Calculations on a neutral Te vacancy (next to 1 Pt and 2 Sn) in SnPtTe4 (P2/m) (24-atom cell, from the pure elements) with MACE-MPA-0 (machine-learned potential) yield an energy of formation of 0.77 eV.
Calculations on a sheet of Ga2SeS (P3m1) (2 layers) with PBE+D3(BJ) yield a calculated energy gap of 1.79 eV.